Calculated properties

At the mBEEF level, Be6S5O (P31m) (+1.6% biaxial strain in the (0001) plane, other dimensions held) shows a calculated lowest direct bandgap of 4.728 eV.
According to PET-OMat-S+D3(BJ) (machine-learned potential), trigonal ZrSn2S3Se3 (P3m1, No. 156) (biaxially strained by +1% in the (0001) plane, cell otherwise fixed) has a softest optical mode frequency at q = 0 (negative if unstable) of 19.30 cm⁻¹.
According to GW (G₀W₀@PBE), CdGa4P4Se (R3m) (+1% uniaxial strain along [0001]) has a calculated lowest direct bandgap of 1.993 eV.
At the PET-OMat-S (machine-learned potential) level, orthorhombic Mg2CuIn (Cmmm, No. 65) shows a volume of 19.4 Å^3/atom.
At the r²SCAN level, orthorhombic ordered In0.6Ga0.4P (Imm2, No. 44) shows a harmonic mean of the directional hole effective masses of 0.204 m₀.
At the r²SCAN+SOC level, Hf4RhPd (P4/mmm) shows a ΔH_f of -0.58 eV atom⁻¹.
At the HSE06 level, Mg2ZrN2 (P-3m1) shows a volume of 13.6 Å^3/atom.
At the HSE06 level, monoclinic CuAgGeSeTe2 (P21, No. 4) shows a calculated band-gap energy of 0.59 eV.
At the PET-OMat-S+D3(BJ) (machine-learned potential) level, tetragonal NaBeAs (P4/nmm, No. 129) shows an elastic modulus C44 of 31.30 GPa, a Poisson's ratio from the Hill-averaged bulk and shear moduli of 0.224, a longitudinal sound velocity v_l (polycrystalline) of 5.203 km/s, a S-wave velocity of the polycrystalline material of 3.104 km/s and a θ_D from elastic constants of 401.9 K.
At the LDA level, cubic MnAl (Pm-3m, No. 221) ((110) plane strained biaxially by +0.8%) shows a softest optical mode frequency at q = 0 (negative if unstable) of 337.2 cm⁻¹.
At the DD-r²SCANH level, Sc4TiO8 (C2/m) (+1.5% biaxial strain in the (010) plane, other dimensions held) shows a calculated lowest direct bandgap of 5.361 eV.
According to PBEsol, hexagonal Mg6PtGa2 (P-62m, No. 189) has a ΔH_f of -0.34 eV atom⁻¹.